r2SCAN+rVV10 gives Y5Pd2Bi in I4/mcm a magnetic moment per atom of 0.0 Bohr magnetons per atom.